r²SCAN gives VZnEu2O2S2 (#156) a ⟨V_Bader⟩(Eu) of 18.6 Å3, a ⟨V_Bader⟩(Zn) of 12.7 Å3, a ⟨V_Bader⟩(V) of 13.8 Å3, a ⟨V_Bader⟩(O) of 15.8 Å3 and a ⟨V_Bader⟩(S) of 26.3 Å3.